DFT results

compound  symmetry  system  functional  remark  result
bcc Mo(211) with a flat, clean surface  -  primitive surface cell  LAK + Boltzmann transport  the same calculation in r2SCAN missed its lab check  non-specularity 1 − p of electron scattering (0 if specular) 0.355; surface-scattering contribution to the resistivity–thickness product per surface, thick-film limit, averaged over current directions 4.21 μΩ cm nm; resistivity increase due to surface scattering times film thickness, per surface, for thick films carrying current along [1-1-1] 3.52 μΩ cm nm; resistivity increase due to surface scattering times film thickness, per surface, for thick films carrying current along [01-1] 4.91 μΩ cm nm; 1 - p, unrelaxed (0 for a specular surface) 0.393; dρ/d(1/t) per surface in the thick-film limit for specularity parameter p = 0 11.86 μΩ cm nm
Sb in place of one Si atom 0.6 Å below the Co/Si-terminated CoSi(100) surface  -  Sb relaxes off the site  BEEF-vdW on rescaled rev-vdW-DF2 geometries  the same calculation in rev-vdW-DF2 missed its lab check on pure metals; the clean slab may be magnetic  formation energy of substitutional Sb at the Si site relative to SbH<sub>3</sub>(g) − 3/2 H<sub>2</sub>(g) and Si(s) -0.62 eV
Si-O bond-breaking step in wet etching of Ti silicate by aqueous HF plus H<sub>3</sub>O⁺ (cluster model Si(OH)<sub>3</sub>-OTi(OH)<sub>3</sub>)  -  3 further explicit waters, etchant at 1 mol/L, its parts already together, associative path  r2SCAN-D4/SMD//B3LYP-D4  this method missed its lab check; includes the metal's uptake of water; the metal may hold too few waters; forms with a further bridge, which can be much lower, were left out  ΔG of the reactant complex vs. separated reactants (25 °C) 0.2 kJ/mol; Gibbs free energy of the first transition state (Si-F bond formation) relative to the separated reactants at 25 °C 37.5 kJ/mol; relative Gibbs energy of intermediate 1 (adduct, 25 °C, separated reactants = 0) 10.7 kJ/mol; relative free energy of the second transition structure (H transfer) at 25 °C, with the sum of the isolated reactants set to zero 10.7 kJ/mol; free energy of intermediate 2 (an adduct) with respect to the isolated reactants at 25 °C 5.7 kJ/mol; Gibbs free energy change at 25 °C from the isolated reactants to the third transition state (transfer of hydrogen) 31.3 kJ/mol
4H-SiC  P63mc  Cl on C's site next to a vacancy of Si, 4H polytype, charge +2, spin 3/2, on the hexagonal site of Si and the quasi-cubic site of C, about Cs symmetry, nucleus: Si with 4 C at 1.85 to 1.90 Å, 1.85 Å from the atom with the most spin, mean of 2 alike  r2SCAN on HSE06 geometries  a state with opposed spins is lower; the ground state is unsure; the isotropic part lacks core polarization  ²⁹Si a<sub>iso</sub> 11.2 MHz; axial component b of the ²⁹Si hyperfine tensor (A∥ = a + 2b) -0.07 MHz
RuSi  Pm-3m  carbon interstitial, most stable site, C next to 2 Si and 4 Ru  r²SCAN  rough, from a coarse k-mesh  V<sub>rel</sub> 11.0 Å³
HI adsorbed at the Si-terminated (011) face of MnP-structured RhSi, with axes b < a < c  -  -  detailed balance with unit sticking on optB88-vdW//rev-vdW-DF2  the same calculation in rev-vdW-DF2 missed its lab check on binding energies; some starts fell apart, so it may be short-lived  log10(k<sub>des</sub>/s⁻¹) at 200 °C 9.9; log10(k<sub>des</sub>/s⁻¹) at 300 °C 10.7; log10(k<sub>des</sub>/s⁻¹) at 400 °C 11.2
gaseous LuI2  -  name: lutetium diiodide  ωB97X-D3(BJ)  -  Hirshfeld charge on Lu 0.49 e; net charge on each I atom from Hirshfeld population analysis -0.24 e; Hirshfeld spin density on Lu 0.91; Hirshfeld atomic spin population of each I 0.04
F interstitial in amorphous In-Ga-Zn-O (In:Ga:Zn = 4:1:1)  -  at a site where it rests at charge -1 as a fluoride ion, with F bonded to In at 2.16 Å, In at 2.26 Å, In at 2.38 Å, Fermi level at the conduction band minimum, against ½F2  DD-PBE0  a learned potential made the glass; not checked against measurements; one site in one model  E<sub>form</sub>, charge state -1 -3.07 eV